[r2SCAN+U] P2-NaCoO2 [P63/mmc]: distance to the next valence band = 0.05 eV